Crystal  Symmetry  Case  experimental value  Method  Remark  Result
Sn2Al5  I4/mmm  -  -  r2SCAN+rVV10  doubtful: it includes the strain energy of another functional's geometry  formation energy from the elements 0.2 eV per atom
TiReSe4  P-6m2  -  -  r2SCAN+rVV10  doubtful: the cells may be in different spin or electronic states, so their differences needn't come from the stated change  N(E) within ~0.2 eV of EF 0.470 states/eV per atom
ilmenite-type ZnGeO₃  R3̄  at 3 GPa  -  DFT (PBEsol)  -  orientationally averaged effective hole mass (harmonic average) 2.021 m_0
InGaTe₂  -  nanosheet  -  DFT (PBE)  doubtful  ionization energy 5.0 eV
PbPdS₂  Imma  -  -  PW91  -  frequency of the lowest Γ-point optical mode (negative values denote imaginary frequencies) 23.98 1/cm
MgZn5As4  P-42m  -  -  DFT (LDA)  doubtful  N(E) within ~0.2 eV of EF 0.184 states/eV per atom
MnTe  Cmcm  +2.4% uniaxial strain along [010], other dimensions held  unstrained MnTe (NiAs type, P63/mmc): ordered moment 5 μB (for Mn)  rev-vdW-DF2  -  N(E) within ~0.4 eV of EF 0.693 states/eV per atom; max. atomic spin moment ms 3.519 μB
ScGaN₂  R3̄m  +0.5% biaxial strain in the (10-10) plane  -  PET-OMat-S (machine-learned potential)  -  volume 11 Å3/atom